r2SCAN+rVV10 predicts that an antiparallel bilayer of CdI2-type ZnCl2 on H-MoTe2 in AbA CbA stacking (stacking written from the bottom layer up, anion sites capitalized, lattice mismatch fully accommodated by strain) (remark: not checked against measurements) has an energy relative to AbA BaC stacking of 7.90 meV per unit cell, an interlayer spacing between the facing atomic planes of 3.466 Å, an electrostatic potential step (vacuum above minus below) of 143.2 mV, an interlayer shear mode of rigid layers of 13.0 cm-1, an interlayer breathing mode of rigid layers of 29.0 cm-1 and an electron transfer from the lower layer to the upper of -3.05 ×10¹² cm⁻².